DFT results

formula  symmetry  system  method  calculated band-gap energy [eV]
LiCu2Si(110) surface  Fm-3m  4.0 Å thick film  HSE06  0.00